At the DFT-r2SCAN level, In4ZnPd (101) in P4/mmm, No. 123 (slab thickness = 7.4 Å) shows a γ_surf of 0.70 J m⁻².

According to DFT-PBEsol, Mo4TaTi (010) in Cmmm, No. 65 (slab thickness = 19.1 Å) has a γ_surf of 4.13 J m⁻².